r2SCAN ΔSCF predicts that Ga_Zr-Ti_Zr in monoclinic ZrO₂ (charge -1, atom: Ti with 7 O at 1.88 to 2.40 Å, part of the defect) (remark: such values missed their lab check, which had only other elements) has a core-level Ti 2p binding-energy shift (relative to Ti on Zr's site at charge 0) of -0.30 eV, an initial-state part of the Ti 2p shift (relative to Ti on Zr's site at charge 0) of -0.33 eV and a final-state (screening) part of the Ti 2p shift (relative to Ti on Zr's site at charge 0) of 0.03 eV.